compound  symmetry  system  method  result
Sn3GeSe4  Pm  +1% biaxial strain in the (001) plane  r2SCAN+rVV10  maximum first-shell bond length around tin 2.794 angstrom; out-of-plane strain ε_⊥ for the (001) orientation -0.552 %
Ag3Cu3Sn2  Pmm2  -1% biaxial strain in the (001) plane  r2SCAN meta-GGA  maximum first-shell bond length around tin 3.031 angstrom; out-of-plane strain ε_⊥ for the (001) orientation 1.415 %
strontium titanium tin oxide Sr2TiSnO6  Pmm2, #25  under an applied pressure of 2.5 GPa  DFT (PBEsol)  maximum first-shell bond length around tin 2.042 angstrom; relative change in volume ΔV/V_0 -1.551 %
SnS (stannous sulfide)  Pnma, #62  +2% [001] uniaxial strain  DFT (PBEsol)  maximum first-shell bond length around tin 2.663 angstrom; mean transverse normal strain -0.593 %
SnSi4C5  Imm2  +1% biaxial strain in the (001) plane  DFT (PBEsol)  maximum first-shell bond length around tin 2.161 angstrom; out-of-plane strain ε_⊥ for the (001) orientation -0.764 %
Cu-Ni-Sn compound Cu2Ni3Sn2  Cm, #8  (100) plane strained biaxially by +2.4%  DFT (PBE)  maximum first-shell bond length around tin 3.055 angstrom; out-of-plane strain ε_⊥ for the (100) orientation -4.470 %
titanium tin selenide TiSnSe4  P2/m, #10  (100) plane strained biaxially by -3%  r2SCAN+D3(BJ)  maximum first-shell bond length around tin 2.694 angstrom; out-of-plane strain ε_⊥ for the (100) orientation 3.660 %
Sn3GeSi2N8  Pm, #6  (001) plane strained biaxially by -1.2%  DFT (PBEsol)  maximum first-shell bond length around tin 2.108 angstrom; out-of-plane strain ε_⊥ for the (001) orientation 1.070 %
tin iron niobium oxide Sn2FeNbO6  Pmm2, #25  -1.6% [010] uniaxial strain  rev-vdW-DF2  maximum first-shell bond length around tin 2.666 angstrom; mean transverse normal strain 0.757 %
tin platinum sulfide SnPtS4  P2/m, #10  under an applied pressure of 2 GPa  PBE+D3(BJ)  maximum first-shell bond length around tin 2.572 angstrom; relative change in volume ΔV/V_0 -5.082 %
tin silicide Sn5Si3  P1, #1  (001) plane strained biaxially by -0.8%  DFT (PBEsol)  maximum first-shell bond length around tin 3.096 angstrom; out-of-plane strain ε_⊥ for the (001) orientation 0.652 %
Cu3Ti-type Cu3Sn  -  -  DFT (PBEsol)  maximum first-shell bond length around tin 2.747 angstrom
tin germanide SnGe7  Pmm2, #25  -  DFT (PBE)  maximum first-shell bond length around tin 2.795 angstrom
AuCu3Sn4  P2/m  at 4.5 GPa  DFT (PBE)  maximum first-shell bond length around tin 2.819 angstrom; relative change in volume ΔV/V_0 -5.106 %
GeSnO4  Cmmm, #65  +1.5% [010] uniaxial strain  DFT (PBEsol)  maximum first-shell bond length around tin 2.114 angstrom; mean transverse normal strain -0.121 %
Ag-Cu-In-Sn compound Ag2Cu3InSn2  Pm, #6  +1% [010] uniaxial strain  DFT (PBE)  maximum first-shell bond length around tin 3.099 angstrom; mean transverse normal strain -0.368 %
Pd-Au-Sn compound PdAuSn8  C222, #21  -  DFT (PBEsol)  maximum first-shell bond length around tin 3.033 angstrom
Sn2Ge3Si3  Cm  +1.2% uniaxial strain along [100]  DFT (PBEsol)  maximum first-shell bond length around tin 2.782 angstrom; mean transverse normal strain -0.229 %
Sn5Ge5Si6  Cm  +2.25% biaxial strain in the (001) plane  DFT (PBEsol)  maximum first-shell bond length around tin 2.780 angstrom; out-of-plane strain ε_⊥ for the (001) orientation -1.689 %
VSnS3Se  P21/m, #11  +1.5% [001] uniaxial strain  PBE+D3(BJ)  maximum first-shell bond length around tin 2.715 angstrom; mean transverse normal strain -0.241 %
magnesium tin antimonide Mg14SnSb  Amm2, #38  (001) plane strained biaxially by -2.4%  DFT (PBEsol)  maximum first-shell bond length around tin 3.318 angstrom; out-of-plane strain ε_⊥ for the (001) orientation 1.686 %
MgSnZn2O4  Cm  +4.5% uniaxial strain along [001]  rev-vdW-DF2  maximum first-shell bond length around tin 2.373 angstrom; mean transverse normal strain -1.170 %
SnGeO3  C2/m, #12  (001) plane strained biaxially by +1.5%  r2SCAN+D3(BJ)  maximum first-shell bond length around tin 2.140 angstrom
cobalt tin silicide Co2SnSi  Imm2, #44  (100) plane strained biaxially by -2%  DFT (PBE)  maximum first-shell bond length around tin 2.666 angstrom; out-of-plane strain ε_⊥ for the (100) orientation 1.526 %
Ba2TiSnO6  Pmm2  at 3 GPa  DFT (PBE)  maximum first-shell bond length around tin 2.104 angstrom; relative change in volume ΔV/V_0 -2.254 %
SnGeSiN4  Pm, #6  (001) plane strained biaxially by -2%  DFT (PBE)  maximum first-shell bond length around tin 2.097 angstrom; out-of-plane strain ε_⊥ for the (001) orientation 1.631 %
K4SnO4 (potassium orthostannate)  P-1, #2  (001) plane strained biaxially by -1%  DFT (PBEsol)  maximum first-shell bond length around tin 1.990 angstrom; out-of-plane strain ε_⊥ for the (001) orientation 1.067 %
Sn3Ge4Si3  Cm, #8  (001) plane strained biaxially by -2%  r2SCAN meta-GGA  maximum first-shell bond length around tin 2.771 angstrom; out-of-plane strain ε_⊥ for the (001) orientation 1.308 %
Sn3SeTe2  C2/m, #12  -0.8% [010] uniaxial strain  r2SCAN meta-GGA  maximum first-shell bond length around tin 3.206 angstrom; mean transverse normal strain 0.252 %
SnGeSi  Imm2, #44  (100) plane strained biaxially by +1.6%  r2SCAN meta-GGA  maximum first-shell bond length around tin 2.775 angstrom; out-of-plane strain ε_⊥ for the (100) orientation -0.768 %
tantalum tin platinum telluride TaSnPt2Te8  P2/m, #10  (001) plane strained biaxially by -0.75%  r2SCAN+D3(BJ)  maximum first-shell bond length around tin 2.954 angstrom; out-of-plane strain ε_⊥ for the (001) orientation 0.626 %
SiSn  Pmma, #51  (001) plane strained biaxially by -0.75%  DFT (PBE)  maximum first-shell bond length around tin 2.792 angstrom; out-of-plane strain ε_⊥ for the (001) orientation 0.618 %